formula  space group  theory  electrical resistivity of a square nanowire 8 nm wide at 300 K (r2SCAN) [uOhm cm]
LiSn  P2/m  DFT-r2SCAN  17.2